Calculated properties

GaN(0001), with NH2 on three in four of the top Ga atoms and NH3 on the rest, etch step *Ga + *NH2 + HCl(g) + H2O(g) → *Ga-Cl + H2O(g) + NH3(g) (HCl turning NH2 into NH3, with H2O as the proton's relay), 1.05 nm² cell
functional: transition-state theory on r²SCAN+rVV10
remark: not checked against measurements; the polar slab has an unscreened field; the saddle may be that of another motion
log10 of the rate constant of crossing the barrier in s⁻¹ (from an intermediate, 25 °C): -5.2
log10 of the rate constant of crossing the barrier in s⁻¹ (from an intermediate, 250 °C): 3.5
log10 of the rate constant of crossing the barrier in s⁻¹ (from an intermediate, 600 °C): 8.3

3C-SiC(001)-2×1 with the rest of the surface covered by H, reaction PH2* → PH* + H* (decomposition of an adsorbed fragment; the group's H moves to a surface Si atom that is bonded to its site) at the two atoms of one dimer (Si-PH2 and bare Si), 1.52 nm² surface cell
functional: transition-state theory on ωB97M-V//r²SCAN+rVV10
remark: r2SCAN+rVV10 missed its lab check on barriers; the reference surface relaxed to a lower form
log10 of the rate constant of crossing the barrier in s⁻¹ (1100 °C): 8.8
log10 of the rate constant of crossing the barrier in s⁻¹ (1350 °C): 9.5
log10 of the rate constant of crossing the barrier in s⁻¹ (1600 °C): 10.0

OH-terminated α-Al₂O₃(0001) with a bridging-OH coverage of 15.3 per nm², reaction O-H* + VOCl3 → O-VOCl2* + HCl (first ligand exchange), 1.37 nm² surface cell
functional: transition-state theory on r²SCAN+rVV10
remark: this method missed its lab check on barriers; a higher saddle may lie on the way; the products lie above the transition state; the saddle covers only a later part of the step
log10 of the rate constant of crossing the barrier in s⁻¹ (from the start of the path, 100 °C): 9.8
log10 of the rate constant of crossing the barrier in s⁻¹ (from the start of the path, 200 °C): 10.4
log10 of the rate constant of crossing the barrier in s⁻¹ (from the start of the path, 300 °C): 10.9
log10 of the rate constant of crossing the barrier in s⁻¹ (from the start of the path, 400 °C): 11.2

otherwise clean Si0.5Ge0.5(001)-2×1, reaction Cl* + H* → HCl(g) (recombinative desorption) at the two atoms of one dimer (Si-Cl and Si-H), 2.46 nm² cell
functional: transition-state theory on RPBE//r²SCAN+rVV10
remark: r2SCAN+rVV10 missed its lab check on barriers; a lower path may exist; one random arrangement of the alloy; the saddle may be that of another motion
log10 of the rate constant of crossing the barrier in s⁻¹ (400 °C): -3.8
log10 of the rate constant of crossing the barrier in s⁻¹ (600 °C): 0.5
log10 of the rate constant of crossing the barrier in s⁻¹ (800 °C): 3.3
log10 of the rate constant of crossing the barrier in s⁻¹ (1000 °C): 5.1

α-cristobalite SiO₂(101) slab with 4.9 single Si–OH groups per square nanometer of surface, reaction O-Si(SiCl3)Cl2* + iPrOH → O-Si(SiCl3)Cl(OiPr)* + HCl (co-reactant's ligand exchange; following O-H* + Si2Cl6 → O-Si(SiCl3)Cl2* + HCl; the grafted Si is bonded to one O of the surface; SiCl3 = trichlorosilyl), 1.63 nm² supercell
functional: transition-state theory on HSE06-D3(BJ)//r²SCAN+rVV10 with a CCSD(T) cluster correction
remark: r2SCAN+rVV10 missed its lab check on barriers; a higher saddle may lie on the way
log10 of the rate constant of crossing the barrier in s⁻¹ (from the adsorbed state, 300 °C): 5.3
log10 of the rate constant of crossing the barrier in s⁻¹ (from the adsorbed state, 400 °C): 6.2

(2×1) Si(100) with one hydrogen atom chemisorbed on each atom of the surface dimers, etch step (*Si)2(*SiH)Si(NH2) + HCl(g) → (*Si)2SiCl(NH2) + *SiH2 (HCl breaking the Si-Si dimer bond), 1.18 nm² surface cell
functional: transition-state theory on HSE06-D3(BJ)//r²SCAN+rVV10
remark: r2SCAN+rVV10 missed its lab check on barriers; a higher saddle may lie on the way; a proton is already shared or passed in the adsorbed state
log10 of the rate constant of crossing the barrier in s⁻¹ (from the adsorbed state, 25 °C): -10.3
log10 of the rate constant of crossing the barrier in s⁻¹ (from the adsorbed state, 250 °C): -0.1
log10 of the rate constant of crossing the barrier in s⁻¹ (from the adsorbed state, 600 °C): 5.5

β-Si₃N₄(0001) with NH₂ and NH coverages of 6.0 and 6.0 nm⁻², etch step (*N)2(*NH)SiCl + HF(g) + H2O(g) → (*N)2SiClF···*NH2 + H2O(g) (HF adding across the Si-N back bond (to *NH), with H2O as the proton's relay), 1.50 nm² surface cell
functional: transition-state theory on HSE06-D3(BJ)//r²SCAN+rVV10
remark: r2SCAN+rVV10 missed its lab check on barriers
log10 of the rate constant of crossing the barrier in s⁻¹ (from the adsorbed state, 25 °C): -15.0
log10 of the rate constant of crossing the barrier in s⁻¹ (from the adsorbed state, 250 °C): -3.2
log10 of the rate constant of crossing the barrier in s⁻¹ (from the adsorbed state, 600 °C): 3.0

bare Cu(111), reaction W(CO)5* → W(CO)4* + CO* (further dissociation; following W(CO)6 → W(CO)5* + CO*; the grafted W is bonded to four Cu of the surface), 0.88 nm² cell
functional: transition-state theory on RPBE//r²SCAN+rVV10
remark: not checked against measurements
log10 of the rate constant of crossing the barrier in s⁻¹ (100 °C): 2.1
log10 of the rate constant of crossing the barrier in s⁻¹ (200 °C): 4.4
log10 of the rate constant of crossing the barrier in s⁻¹ (300 °C): 5.9
log10 of the rate constant of crossing the barrier in s⁻¹ (400 °C): 6.9

hydroxylated monoclinic HfO2(001), with 7.6 bridging OH per nm², reaction O-H* + O-InMe2* → (O)2InMe* + CH4 (later ligand exchange; following O-H* + InMe3 → O-InMe2* + CH4; the grafted In is bonded to two O of the surface), 1.06 nm² cell
functional: transition-state theory on RPBE//r²SCAN+rVV10
remark: r2SCAN+rVV10 missed its lab check on barriers
log10 of the rate constant of crossing the barrier in s⁻¹ (100 °C): 1.4
log10 of the rate constant of crossing the barrier in s⁻¹ (200 °C): 4.1
log10 of the rate constant of crossing the barrier in s⁻¹ (300 °C): 5.8
log10 of the rate constant of crossing the barrier in s⁻¹ (400 °C): 7.0

α-AlF₃(011̄2) at the pentacoordinated surface site, ligand transfer F* + Zn(C2H5)2 → C2H5* + ZnF(C2H5), which hands C2H5 to a top Al atom (originally bonded to 5 F), 1.92 nm² surface cell
functional: transition-state theory on ωB97M-V//r²SCAN+rVV10
remark: r2SCAN+rVV10 missed its lab check on barriers; a lower path may exist; the products lie above the transition state
log10 of the rate constant of crossing the barrier in s⁻¹ (from the adsorbed state, 150 °C): 4.7
log10 of the rate constant of crossing the barrier in s⁻¹ (from the adsorbed state, 250 °C): 6.1
log10 of the rate constant of crossing the barrier in s⁻¹ (from the adsorbed state, 350 °C): 7.1

Y₂O₃ (bixbyite), (111) surface, no adsorbates, ligand transfer O* + MoF6 → O-MoF5* + F*, which hands F to a top Y atom (originally bonded to 5 O), 1.94 nm² surface cell
functional: transition-state theory on HSE06-D3(BJ)//r²SCAN+rVV10
remark: not checked against measurements; a higher saddle may lie on the way; the barrier may be largely the molecule's release from another site
log10 of the rate constant of crossing the barrier in s⁻¹ (from the adsorbed state, 150 °C): 6.0
log10 of the rate constant of crossing the barrier in s⁻¹ (from the adsorbed state, 250 °C): 7.4
log10 of the rate constant of crossing the barrier in s⁻¹ (from the adsorbed state, 350 °C): 8.3

bare Al(111), reaction GeH4 → GeH3* + H* (dissociative adsorption), 1.10 nm² cell
functional: transition-state theory on rev-vdW-DF2//r²SCAN+rVV10
remark: r2SCAN+rVV10 missed its lab check on barriers
log10 of the rate constant of crossing the barrier in s⁻¹ (from the adsorbed state, 300 °C): 7.0
log10 of the rate constant of crossing the barrier in s⁻¹ (from the adsorbed state, 400 °C): 7.8

amorphous Ta₂O₅ surface with an OH density of 4.7 nm⁻², reaction O-H* + O-AlCl2* → (O)2AlCl* + HCl (later ligand exchange; following O-H* + AlCl3 → O-AlCl2* + HCl; the grafted Al is bonded to one O and two OH of the surface), 1.27 nm² surface cell
functional: transition-state theory on rev-vdW-DF2//r²SCAN+rVV10
remark: r2SCAN+rVV10 missed its lab check on barriers; one patch of a glass that a learned potential made; the products lie above the transition state
log10 of the rate constant of crossing the barrier in s⁻¹ (100 °C): 1.1
log10 of the rate constant of crossing the barrier in s⁻¹ (200 °C): 3.7
log10 of the rate constant of crossing the barrier in s⁻¹ (300 °C): 5.3
log10 of the rate constant of crossing the barrier in s⁻¹ (400 °C): 6.5

amorphous Si2N2O with 1.7 NH2, 3.4 OH and 3.4 NH per nm², reaction NH2* + N2H4 → NHNH2* + NH3 (surface group's replacement), 1.18 nm² supercell
functional: transition-state theory on r²SCAN+rVV10
remark: not checked against measurements; its edge-sharing tetrahedra may be unusually reactive; one patch of a glass that a learned potential made
log10 of the rate constant of crossing the barrier in s⁻¹ (from the adsorbed state, 400 °C): 2.2

clean (101̄0) face of InN, reaction N2H4(g) → N2H3* + H* (dissociative adsorption; N2H3 goes to the In atom and H to the N atom) at two bonded surface atoms (bare In and bare N), 1.61 nm² surface cell
functional: transition-state theory on rev-vdW-DF2//r²SCAN+rVV10
remark: r2SCAN+rVV10 missed its lab check on barriers
log10 of the rate constant of crossing the barrier in s⁻¹ (from the adsorbed state, 400 °C): 8.7
log10 of the rate constant of crossing the barrier in s⁻¹ (from the adsorbed state, 550 °C): 9.6
log10 of the rate constant of crossing the barrier in s⁻¹ (from the adsorbed state, 700 °C): 10.2

otherwise clean InSb(110), reaction C2H5* + H* → C2H6(g) (recombinative desorption) at two top atoms that face each other across a trough (In-C2H5 and Sb-H), 1.80 nm² cell
functional: transition-state theory on rev-vdW-DF2//r²SCAN+rVV10
remark: r2SCAN+rVV10 missed its lab check on barriers
log10 of the rate constant of crossing the barrier in s⁻¹ (300 °C): 6.1
log10 of the rate constant of crossing the barrier in s⁻¹ (400 °C): 7.0
log10 of the rate constant of crossing the barrier in s⁻¹ (500 °C): 7.7

otherwise bare AlAs(110), reaction In(CH3)2* → InCH3* + CH3* (decomposition of an adsorbed fragment; the group's CH3 moves to a surface Al atom that is three or more bonds from its site, and its In atom bonds to a surface As atom that is two bonds from its site) at two bonded surface atoms (Al-CH3 and As-In(CH3)2), 1.36 nm² surface cell
functional: transition-state theory on rev-vdW-DF2//r²SCAN+rVV10
remark: r2SCAN+rVV10 missed its lab check on barriers
log10 of the rate constant of crossing the barrier in s⁻¹ (400 °C): 10.8
log10 of the rate constant of crossing the barrier in s⁻¹ (550 °C): 11.1
log10 of the rate constant of crossing the barrier in s⁻¹ (700 °C): 11.2

clean AlN(101̄0), reaction Ti(NMe2)4 → Ti(NMe2)3* + NMe2* (dissociative adsorption), 0.93 nm² surface cell
functional: transition-state theory on rev-vdW-DF2//r²SCAN+rVV10
remark: r2SCAN+rVV10 missed its lab check on barriers; a lower path may exist; crowded by its periodic images
log10 of the rate constant of crossing the barrier in s⁻¹ (from the adsorbed state, 100 °C): -1.1
log10 of the rate constant of crossing the barrier in s⁻¹ (from the adsorbed state, 200 °C): 1.8
log10 of the rate constant of crossing the barrier in s⁻¹ (from the adsorbed state, 300 °C): 3.7
log10 of the rate constant of crossing the barrier in s⁻¹ (from the adsorbed state, 400 °C): 5.0

otherwise clean GaAs(001)-β2(2×4) surface, reaction SH* → S* + H* (decomposition of an adsorbed fragment; the group's H moves to a surface As atom that is three or more bonds from its site, and its S atom bonds to a surface Ga atom that is two bonds from its site) at a threefold atom at the trench's edge and the dimer atom that it bears (Ga-SH and As-H), 2.55 nm² surface cell
functional: transition-state theory on RPBE//r²SCAN+rVV10
remark: r2SCAN+rVV10 missed its lab check on barriers
log10 of the rate constant of crossing the barrier in s⁻¹ (400 °C): 5.2
log10 of the rate constant of crossing the barrier in s⁻¹ (550 °C): 6.3
log10 of the rate constant of crossing the barrier in s⁻¹ (700 °C): 7.1

hydroxyl-covered monoclinic ZrO₂(001) bearing 7.5 μ-OH per nm², etch step *Zr + *OH + HF(g) + H2O(g) → *Zr-F + H2O(g) + H2O(g) (HF turning OH into H2O, with H2O as the proton's relay), 1.07 nm² surface cell
functional: transition-state theory on HSE06-D3(BJ)//r²SCAN+rVV10
remark: not checked against measurements; the barrier may be largely the molecule's release from another site; the products lie above the transition state
log10 of the rate constant of crossing the barrier in s⁻¹ (from the adsorbed state, 25 °C): 4.2
log10 of the rate constant of crossing the barrier in s⁻¹ (from the adsorbed state, 250 °C): 8.1
log10 of the rate constant of crossing the barrier in s⁻¹ (from the adsorbed state, 600 °C): 10.1

clean GaN(101̄0) with one Sc atom substituted at the nearest same-type surface site not bonded to the reaction site, reaction Ga(CH3)3(g) → Ga(CH3)2* + CH3* (dissociative adsorption; Ga(CH3)2 goes to the N atom and CH3 to the Ga atom) at two bonded surface atoms (bare Ga and bare N), 1.32 nm² surface cell
functional: transition-state theory on ωB97M-V//r²SCAN+rVV10
remark: r2SCAN+rVV10 missed its lab check on barriers
log10 of the rate constant of crossing the barrier in s⁻¹ (from the adsorbed state, 700 °C): 11.9
log10 of the rate constant of crossing the barrier in s⁻¹ (from the adsorbed state, 900 °C): 12.0
log10 of the rate constant of crossing the barrier in s⁻¹ (from the adsorbed state, 1100 °C): 12.1

adsorbate-free Rh(111), reaction Cl* + AlMe2* → AlMe2Cl (ligand's removal by a reducing agent's fragment; following AlMe2Cl → AlMe2* + Cl*; the grafted Al is bonded to three Rh of the surface), 0.99 nm² surface cell
functional: transition-state theory on rev-vdW-DF2//r²SCAN+rVV10
remark: not checked against measurements; its electronic state is in doubt; r2SCAN+rVV10's magnetism here may be an artefact; the products lie above the transition state
log10 of the rate constant of crossing the barrier in s⁻¹ (100 °C): 8.9
log10 of the rate constant of crossing the barrier in s⁻¹ (200 °C): 9.6
log10 of the rate constant of crossing the barrier in s⁻¹ (300 °C): 10.1
log10 of the rate constant of crossing the barrier in s⁻¹ (400 °C): 10.5

otherwise bare InAs(110), reaction Cl* + H* → HCl(g) (recombinative desorption) at two bonded surface atoms (In-Cl and As-H), 1.57 nm² surface cell
functional: transition-state theory on HSE06-D3(BJ)//r²SCAN+rVV10
remark: r2SCAN+rVV10 missed its lab check on barriers
log10 of the rate constant of crossing the barrier in s⁻¹ (400 °C): 3.7
log10 of the rate constant of crossing the barrier in s⁻¹ (550 °C): 5.4
log10 of the rate constant of crossing the barrier in s⁻¹ (700 °C): 6.6

otherwise bare GaSb(110), reaction H* + H* → H2(g) (recombinative desorption) at two top atoms that face each other across a trough (Ga-H and Sb-H), 1.58 nm² surface cell
functional: transition-state theory on RPBE//r²SCAN+rVV10
remark: r2SCAN+rVV10 missed its lab check on barriers
log10 of the rate constant of crossing the barrier in s⁻¹ (400 °C): 9.3
log10 of the rate constant of crossing the barrier in s⁻¹ (550 °C): 10.0
log10 of the rate constant of crossing the barrier in s⁻¹ (700 °C): 10.5

OH-terminated amorphous InGaZnO₄ (6.9 OH nm⁻²), reaction O-H* + AlEt3 → O-AlEt2* + C2H6 (first ligand exchange), 1.16 nm² supercell
functional: transition-state theory on HSE06-D3(BJ)//r²SCAN+rVV10
remark: r2SCAN+rVV10 missed its lab check on barriers; one patch of a glass that a learned potential made
log10 of the rate constant of crossing the barrier in s⁻¹ (from the adsorbed state, 100 °C): 7.4
log10 of the rate constant of crossing the barrier in s⁻¹ (from the adsorbed state, 200 °C): 8.5
log10 of the rate constant of crossing the barrier in s⁻¹ (from the adsorbed state, 300 °C): 9.2
log10 of the rate constant of crossing the barrier in s⁻¹ (from the adsorbed state, 400 °C): 9.7

hydroxylated hexagonal La2O3(0001), with 10.0 OH per nm², reaction O-H* + O-La(C5H5)2* → (O)2La(C5H5)* + CpH (later ligand exchange; following O-H* + LaCp3 → O-La(C5H5)2* + CpH; the grafted La is bonded to one O and two OH of the surface), 1.20 nm² cell
functional: transition-state theory on r²SCAN+rVV10
remark: this method missed its lab check on barriers; the products lie above the transition state
log10 of the rate constant of crossing the barrier in s⁻¹ (100 °C): -0.7
log10 of the rate constant of crossing the barrier in s⁻¹ (200 °C): 2.2
log10 of the rate constant of crossing the barrier in s⁻¹ (300 °C): 4.0
log10 of the rate constant of crossing the barrier in s⁻¹ (400 °C): 5.3

Ge(110) with a monolayer of H (one on each outermost Ge atom), etch step (*Ge)(*GeH)GeF2 + HF(g) + HF(g) → (*Ge)GeF3 + *GeH2 + HF(g) (HF breaking the Ge-Ge chain bond, with a second HF as the proton's relay; once the site has reacted with 1 HF), 1.36 nm² surface cell
functional: transition-state theory on RPBE//r²SCAN+rVV10
remark: r2SCAN+rVV10 missed its lab check on barriers
log10 of the rate constant of crossing the barrier in s⁻¹ (from the adsorbed state, 25 °C): -20.0
log10 of the rate constant of crossing the barrier in s⁻¹ (from the adsorbed state, 250 °C): -6.4
log10 of the rate constant of crossing the barrier in s⁻¹ (from the adsorbed state, 600 °C): 0.8

clean (110) face of GaAs, reaction Te (adatom) + As (top layer) → Te (top layer) + As (adatom) (an adatom's exchange into the top layer), 1.35 nm² surface cell
functional: transition-state theory on r²SCAN+rVV10
remark: not checked against measurements
log10 of the rate constant of crossing the barrier in s⁻¹ (400 °C): 7.0
log10 of the rate constant of crossing the barrier in s⁻¹ (550 °C): 8.0
log10 of the rate constant of crossing the barrier in s⁻¹ (700 °C): 8.8

SrF₂(111) surface, ligand transfer F* + AlCl(CH3)2 → CH3* + AlFCl(CH3), which hands CH3 to a top Sr atom (originally bonded to 7 F), 1.29 nm² surface cell
functional: transition-state theory on ωB97M-V//r²SCAN+rVV10
remark: r2SCAN+rVV10 missed its lab check on barriers; a higher saddle may lie on the way; the products lie above the transition state
log10 of the rate constant of crossing the barrier in s⁻¹ (from the adsorbed state, 150 °C): -16.4
log10 of the rate constant of crossing the barrier in s⁻¹ (from the adsorbed state, 250 °C): -10.9
log10 of the rate constant of crossing the barrier in s⁻¹ (from the adsorbed state, 350 °C): -7.1